{"compound": "monoclinic ScAl7N8", "space_group": "#8", "system": "Zr_Sc center, ordered compound, μi set to the pure elements", "method": "rev-vdW-DF2 with HSE06 band edges", "remark": "not checked against measurements", "formation energy with Fermi level in mid gap [eV]": 0.65, "most stable charge with Fermi level in mid gap [e]": 1}
{"compound": "2H-WS2", "space_group": "#194", "system": "Be_W center, Δμi = 0 for all elements, relative to the elemental phases", "method": "rev-vdW-DF2 with HSE06 band edges", "remark": "a lower state may be missing; not checked against measurements", "formation energy with Fermi level in mid gap [eV]": 3.96, "most stable charge with Fermi level in mid gap [e]": -1}
{"compound": "zincblende SiC", "system": "Ta_i center, Δμi = 0 for all elements, relative to the elemental phases", "method": "DFT-HSE06", "remark": "a lower state may be missing; a hybrid suits this metal reservoir poorly; not checked against measurements", "formation energy with Fermi level in mid gap [eV]": 9.51, "most stable charge with Fermi level in mid gap [e]": 2, "formation energy with Fermi level at valence band top (charge +4) [eV]": 5.68, "formation energy with Fermi level at valence band top (charge +3) [eV]": 6.21, "formation energy with Fermi level at valence band top (charge +2) [eV]": 7.29, "formation energy with Fermi level at valence band top (charge +1) [eV]": 8.89}
{"compound": "rutile TiO2", "space_group": "P42/mnm", "system": "Ir on Ti's site, with the pure elements as reservoirs", "method": "DFT-HSE06", "remark": "a hybrid suits this metal reservoir poorly; not checked against measurements", "formation energy with Fermi level in mid gap [eV]": 7.62, "most stable charge with Fermi level in mid gap [e]": 0.00, "formation energy with Fermi level at valence band top (charge +3) [eV]": 4.70, "formation energy with Fermi level at valence band top (charge +2) [eV]": 5.08, "formation energy with Fermi level at valence band top (charge +1) [eV]": 6.08, "formation energy with Fermi level at valence band top (charge 0) [eV]": 7.62}
{"compound": "cubic In3AlAs4", "space_group": "#215", "system": "C_Al center, ordered compound, μi set to the pure elements", "method": "r²SCAN+rVV10 with HSE06 band edges", "remark": "not checked against measurements", "formation energy with Fermi level in mid gap [eV]": 5.29, "most stable charge with Fermi level in mid gap [e]": 1}
{"compound": "cubic Sc2O3", "system": "Mg_i center, Δμi = 0 for all elements, relative to the elemental phases", "method": "r²SCAN with HSE06 band edges", "remark": "a lower state may be missing; not checked against measurements", "formation energy with Fermi level in mid gap [eV]": -0.07, "most stable charge with Fermi level in mid gap [e]": 2}
{"compound": "orthorhombic Si2ON2", "space_group": "#36", "system": "Zn_Si center, Δμi = 0 for all elements, relative to the elemental phases", "method": "r²SCAN with HSE06 band edges", "remark": "an unsure finite-size correction; not checked against measurements", "formation energy with Fermi level in mid gap [eV]": 4.46, "most stable charge with Fermi level in mid gap [e]": -2}
{"compound": "monoclinic As2Se3", "space_group": "P21/c", "system": "Si on Se's site, on the 4e site with 2 As neighbours at a mean 2.43 Å, with the pure elements as reservoirs", "method": "r²SCAN+rVV10 with HSE06 band edges", "remark": "not checked against measurements", "formation energy with Fermi level in mid gap [eV]": 2.01, "most stable charge with Fermi level in mid gap [e]": 0.00}
{"compound": "cubic AlAs", "system": "Zr_Al center, Δμi = 0 for all elements, relative to the elemental phases", "method": "rev-vdW-DF2 with HSE06 band edges", "remark": "not checked against measurements", "formation energy with Fermi level in mid gap [eV]": 0.94, "most stable charge with Fermi level in mid gap [e]": 1}
{"compound": "zincblende InP", "space_group": "#216", "system": "Mn_In center, Δμi = 0 for all elements, relative to the elemental phases", "method": "r²SCAN+rVV10 with HSE06 band edges", "remark": "not checked against measurements", "formation energy with Fermi level in mid gap [eV]": 0.39, "most stable charge with Fermi level in mid gap [e]": -1}
{"compound": "Zn2SnO4", "space_group": "P4122", "system": "Cl on O's site, on the 8d site with 3 Zn + 1 Sn neighbours at a mean 2.04 Å, with the pure elements as reservoirs", "method": "r²SCAN with HSE06 band edges", "remark": "not converged with the cell's size; not checked against measurements", "formation energy with Fermi level in mid gap [eV]": 0.96, "most stable charge with Fermi level in mid gap [e]": 1}
{"compound": "YAG (Y3Al5O12)", "system": "Hf_Y center, Δμi = 0 for all elements, relative to the elemental phases", "method": "DFT-HSE06", "remark": "a hybrid suits this metal reservoir poorly; not checked against measurements", "formation energy with Fermi level in mid gap [eV]": 0.36, "most stable charge with Fermi level in mid gap [e]": 1, "formation energy with Fermi level at valence band top (charge +1) [eV]": -2.79, "formation energy with Fermi level at valence band top (charge 0) [eV]": 2.69}
{"compound": "tetragonal ZrO2", "system": "C_O center, Δμi = 0 for all elements, relative to the elemental phases", "method": "DFT-HSE06", "remark": "an unsure finite-size correction; not checked against measurements", "formation energy with Fermi level in mid gap [eV]": 4.42, "most stable charge with Fermi level in mid gap [e]": 6, "formation energy with Fermi level at valence band top (charge +6) [eV]": -12.79}
{"compound": "monoclinic GaAl7N8", "space_group": "#8", "system": "Cd_Al center, alloy with ordered site occupancy, 2a crystallographic site with 4 adjacent nitrogen atoms, 1.90 Å away on average, μi set to the energy per atom of each pure element", "method": "r²SCAN with HSE06 band edges", "remark": "not converged with the cell's size; not checked against measurements", "formation energy with Fermi level in mid gap [eV]": 4.97, "most stable charge with Fermi level in mid gap [e]": -1}
{"compound": "orthorhombic GeAsSe", "space_group": "#52", "system": "N_Se center, Δμi = 0 for all elements, relative to the elemental phases", "method": "rev-vdW-DF2 with HSE06 band edges", "remark": "not checked against measurements", "formation energy with Fermi level in mid gap [eV]": 2.06, "most stable charge with Fermi level in mid gap [e]": -1}
{"compound": "zincblende AlP", "system": "Ta_Al center, Δμi = 0 for all elements, relative to the elemental phases", "method": "rev-vdW-DF2 with HSE06 band edges", "remark": "not checked against measurements", "formation energy with Fermi level in mid gap [eV]": 2.61, "most stable charge with Fermi level in mid gap [e]": 1}
{"compound": "wurtzite ZnO", "space_group": "P63mc", "system": "Be on Zn's site, with the pure elements as reservoirs", "method": "DFT-HSE06", "remark": "not checked against measurements", "formation energy with Fermi level in mid gap [eV]": -2.09, "most stable charge with Fermi level in mid gap [e]": 0.00, "formation energy with Fermi level at valence band top (charge 0) [eV]": -2.09}
{"compound": "rhombohedral BaTiO3", "system": "H_i center, Δμi = 0 for all elements, relative to the elemental phases", "method": "DFT-HSE06", "remark": "a lower state may be missing; not checked against measurements", "formation energy with Fermi level in mid gap [eV]": -0.24, "most stable charge with Fermi level in mid gap [e]": 1, "formation energy with Fermi level at valence band top (charge +1) [eV]": -2.39, "formation energy with Fermi level at valence band top (charge 0) [eV]": 1.15}
{"compound": "CuAu-ordered GaAlAs2", "space_group": "#115", "system": "Sc_Al center, ordered compound, μi set to the pure elements", "method": "rev-vdW-DF2 with HSE06 band edges", "remark": "not checked against measurements", "formation energy with Fermi level in mid gap [eV]": -0.11, "most stable charge with Fermi level in mid gap [e]": 0.00}
{"compound": "zincblende InAs", "space_group": "#216", "system": "B_In center, Δμi = 0 for all elements, relative to the elemental phases", "method": "r²SCAN+rVV10 with HSE06 band edges", "remark": "not checked against measurements", "formation energy with Fermi level in mid gap [eV]": 2.13, "most stable charge with Fermi level in mid gap [e]": 0.00}
{"compound": "alpha-GeSe", "system": "H_i center, Δμi = 0 for all elements, relative to the elemental phases", "method": "r²SCAN+rVV10 with HSE06 band edges", "remark": "not checked against measurements", "formation energy with Fermi level in mid gap [eV]": 0.64, "most stable charge with Fermi level in mid gap [e]": 1}
{"compound": "α-Ga2O3", "space_group": "#167", "system": "Au_Ga center, Δμi = 0 for all elements, relative to the elemental phases", "method": "DFT-HSE06", "remark": "not checked against measurements", "formation energy with Fermi level in mid gap [eV]": 7.27, "most stable charge with Fermi level in mid gap [e]": 1, "formation energy with Fermi level at valence band top (charge +2) [eV]": 3.06, "formation energy with Fermi level at valence band top (charge +1) [eV]": 4.95, "formation energy with Fermi level at valence band top (charge 0) [eV]": 7.28, "formation energy with Fermi level at valence band top (charge -1) [eV]": 10.46}
{"compound": "tetragonal PbTiO3", "space_group": "P4mm", "system": "In on Ti's site, with the pure elements as reservoirs", "method": "DFT-HSE06", "remark": "a hybrid suits this metal reservoir poorly; not checked against measurements", "formation energy with Fermi level in mid gap [eV]": 5.38, "most stable charge with Fermi level in mid gap [e]": -1, "formation energy with Fermi level at valence band top (charge -1) [eV]": 6.95}
{"compound": "GeSi3", "space_group": "P-4m2", "system": "Rh on Ge's site, an ordered alloy, with the pure elements as reservoirs", "method": "rev-vdW-DF2 with HSE06 band edges", "remark": "not checked against measurements", "formation energy with Fermi level in mid gap [eV]": 0.38, "most stable charge with Fermi level in mid gap [e]": 1}